{"compound": "bare β-Si3N4(0001)", "system": "N atom (bonded to 2 H and N) of intact adsorbed N2H4, coverage 0.67 per nm²", "method": "PBEsol ΔSCF on r2SCAN+rVV10 geometries", "remark": "its lab check passed, but had no case like this; the surface is metastable, as it has a lower form", "N 1s core-level binding energy (CLBE, from the surface's pre-adsorption vacuum level, aligned to one measured peak) [eV]": 406.30, "N 1s BE shift from the substrate signal [eV]": 3.49}
{"compound": "a-HfO2 (6.7 OH/nm²)", "system": "N atom (in C6H19AlN3; bonded to H, 2 C and Al; donating an H bond to O) of reacted Al(NMe2)3 (turned into C6H19AlN3 (with H from the slab, on Hf and O)), areal coverage of 0.84 per square nanometer", "method": "HSE06 ΔSCF on r2SCAN+rVV10 geometries", "remark": "its lab check passed, but had no case like this; one small patch, and a learned potential made the glass; other products may be lower", "N 1s core-level binding energy (CLBE, from the surface's pre-adsorption vacuum level, aligned to one measured peak) [eV]": 405.43}
{"compound": "AlN(10-10) with one NH2 adsorbed at each top-layer Al site and one H at each top-layer N site", "system": "surface N atom (bonded to H and Al, and to Zr of the adsorbate; accepting an H bond from N, donating an H bond to N; level with the adsorbate-free surface's top heavy atom) beside the adsorbed product of the step N-H* + ZrCp(NMe2)3 → N-Zr(C5H5)(NMe2)2* + HNMe2, areal coverage of 1.08 per square nanometer", "method": "r2SCAN ΔSCF on r2SCAN+rVV10 geometries", "remark": "its lab check passed, but had no case like this; the product may have lower forms", "N 1s core-level binding energy (CLBE, from the surface's pre-adsorption vacuum level, aligned to one measured peak) [eV]": 399.80, "N 1s BE shift from the substrate signal [eV]": -1.07, "N 1s initial-state shift vs. the substrate line [eV]": -1.07, "ΔBE_final(N 1s) vs. substrate peak [eV]": 0.00}